KNaF2 in R-3m, +6.75% shear strain between [11-20] and [0001]
functional: r2SCAN meta-GGA
elastic strain energy: 7.130 meV/atom
shearing stress: 2.219 GPa

CoNi3Al4 in R-3m, +1.5% biaxial strain in the (0001) plane
functional: CHGNet 0.3.0 (machine-learned potential)
elastic strain energy: 4.216 meV/atom
avg. in-plane stress (+ = tension): 3.761 GPa